trigonal NaAlTe2 (P-3m1) / LDA (remark: doubtful: it includes the strain energy of another functional's geometry) / formation energy: -0.6 eV/atom